First-principles data

* Rh(CH$_2$CHCH$_2$)(CO)$_2$ on Si-terminated MnP-type RhSi(011) (cell axes b < a < c) pre-covered with 7.6 Cl/nm², supercell area of 1.58 nm²: RPBE//rev-vdW-DF2 (remark: a rough estimate, and no saddle) adlayer penetration energy, referenced to the gas-phase molecule 2.24 eV
* Ni(CH2CHCH2)Cp adsorbed on Si-terminated NiSi2(111) precovered with 7.8 Cl per nm², supercell area of 1.15 nm²: optB88-vdW//rev-vdW-DF2 (remark: a rough estimate, and no saddle; the path's top lies elsewhere) adlayer penetration energy, referenced to the gas-phase molecule 1.55 eV
* Al(C$_2$H$_5$)$_3$* on Al-terminated θ-CuAl$_2$(001) with 6.2 I* per nm² already present, supercell area of 1.46 nm²: r2SCAN+rVV10//rev-vdW-DF2 (remark: a rough estimate, and no saddle) adlayer penetration energy, referenced to the gas-phase molecule 0.71 eV
* CoCp(CO)2 adsorbed on Si-terminated CoSi2(111) precovered with 6.1 I per nm², 1.49 nm² cell: optB88-vdW//rev-vdW-DF2 (remark: the search may have missed a lower arrangement of the layer; a rough estimate, and no saddle; the path's top lies elsewhere) adlayer penetration energy, referenced to the gas-phase molecule 0.82 eV
* SiH3N(CH3)2 adsorbed on Ni-terminated δ-Ni2Si(100) (axes b < a < c) precovered with 3.8 N(CH3)2 per nm², 1.05 nm² cell: RPBE//rev-vdW-DF2 (remark: a rough estimate, and no saddle; the path's top lies elsewhere) adlayer penetration energy, referenced to the gas-phase molecule 1.75 eV
* SiH$_3$N(CH$_3$)$_2$ adsorbed on a silicon-terminated TaSi$_2$(10-12) slab precovered with 7.9 bromine atoms per nm², supercell area of 1.53 nm²: r2SCAN+rVV10//rev-vdW-DF2 (remark: the layer has a lower arrangement that the search missed; may include a further rebuilding of the surface; a rough estimate, and no saddle; the path's top lies elsewhere) adlayer penetration energy, referenced to the gas-phase molecule 0.91 eV
* adsorbed Al(CH$_3$)$_3$ on Rh(211) with preadsorbed CH$_3$ at 7.5 per nm², supercell area of 1.07 nm²: rev-vdW-DF2 (remark: a rough estimate, and no saddle) adlayer penetration energy, referenced to the gas-phase molecule 0.51 eV